Relaxed structures from a DFT study of the reaction Si2Cl6* → SiCl2SiCl3* + Cl* on Si-terminated C54-TiSi2(111) precovered with 8.8 CH3 per nm²

They can include metastable forms and reference structures, such as a clean host or a free molecule. Learned potentials proposed many of the starting structures, and made any amorphous part.

A slab (C12H36Si48Ti24), relaxed in rev-vdW-DF2 with the first 30 atoms held:
120
Lattice="11.8869 0 0 -3.2621 11.4608 0 0 0 27.5" pbc="T T F"
Si 0.07 2.651 6
Si 6.014 2.651 6
Si 2.945 6.471 6
Si 8.889 6.471 6
Si -0.123 10.292 6
Si 5.82 10.292 6
Si 3.042 1.896 6.934
Si 8.986 1.896 6.934
Si -0.026 5.716 6.934
Si 5.917 5.716 6.934
Si 2.849 9.536 6.934
Si 8.792 9.536 6.934
Ti 5.072 0.384 7.256
Ti 11.016 0.384 7.256
Ti 2.004 4.204 7.256
Ti 7.947 4.204 7.256
Ti -1.065 8.024 7.256
Ti 4.879 8.024 7.256
Ti -0.968 3.448 8.19
Ti 4.975 3.448 8.19
Ti 1.907 7.269 8.19
Ti 7.85 7.269 8.19
Ti -1.162 11.089 8.19
Ti 4.782 11.089 8.19
Si 1.062 1.936 8.512
Si 7.005 1.936 8.512
Si 3.937 5.757 8.512
Si 9.88 5.757 8.512
Si 0.868 9.577 8.512
Si 6.812 9.577 8.512
Si 0.896 5.02 9.447
Si 6.84 5.02 9.447
Si 3.995 1.212 9.457
Si 9.939 1.213 9.457
Si -2.122 8.828 9.488
Si 3.822 8.828 9.488
Si 2.912 3.452 9.707
Si 8.855 3.452 9.707
Si 2.718 11.074 9.696
Si 8.662 11.074 9.696
Si -0.135 7.278 9.775
Si 5.808 7.278 9.775
Si 2.77 6.421 10.429
Si 8.714 6.421 10.429
Si -0.054 2.727 10.544
Si 5.89 2.727 10.544
Si -0.195 10.373 10.696
Si 5.749 10.373 10.697
Ti 1.952 1.217 11.064
Ti 7.896 1.217 11.064
Ti -1.04 5.027 11.12
Ti 4.904 5.027 11.12
Ti 1.783 8.721 11.182
Ti 7.727 8.721 11.182
Ti 4.94 0.402 11.893
Ti 10.884 0.403 11.892
Ti 1.865 4.19 11.887
Ti 7.809 4.19 11.887
Ti -1.043 8.13 11.986
Ti 4.9 8.13 11.987
Si -2.287 10.379 12.011
Si 3.657 10.379 12.012
Si 3.912 2.738 12.337
Si 9.855 2.738 12.338
Si 2.958 6.536 12.676
Si 8.901 6.535 12.675
Si 0.55 6.248 12.939
Si 6.494 6.247 12.939
Si 0.373 2.389 13.044
Si 6.317 2.389 13.044
Si 0.827 9.522 13.633
Si 6.77 9.52 13.634
H 2.807 0.293 13.937
H 8.749 0.291 13.938
H 4.552 0.699 13.937
H 10.494 0.697 13.936
H -1.665 8.265 13.919
H 4.274 8.268 13.918
C 3.358 3.481 14.064
C 9.302 3.482 14.065
H 2.425 4.094 14.07
H 8.369 4.094 14.071
C 0.543 11.363 14.171
C 6.486 11.361 14.171
C -0.872 8.915 14.373
C 5.073 8.909 14.375
H 4.146 4.133 14.465
H 10.09 4.133 14.465
H -1.403 9.809 14.717
H 4.548 9.802 14.729
H 3.162 2.647 14.755
H 9.107 2.647 14.756
C 0.345 5.984 14.848
C 6.29 5.978 14.848
C 0.442 2.109 14.967
C 6.387 2.107 14.967
H 2.49 8.115 15.036
H 8.434 8.114 15.036
H 0.686 4.973 15.117
H 6.626 4.965 15.112
H -0.719 6.061 15.124
H 5.227 6.061 15.126
C 1.96 9.071 15.109
C 7.903 9.069 15.111
H 0.873 1.116 15.175
H 6.816 1.113 15.174
H 2.7 9.872 15.236
H 8.641 9.871 15.24
H -0.581 8.331 15.257
H 5.365 8.317 15.254
H 0.641 11.3 15.269
H 6.585 11.299 15.269
H -0.565 2.139 15.408
H 5.38 2.139 15.408
H 1.057 2.862 15.48
H 7.003 2.858 15.479
H 0.913 6.697 15.46
H 6.863 6.686 15.46
H 1.339 9.058 16.02
H 7.281 9.053 16.021
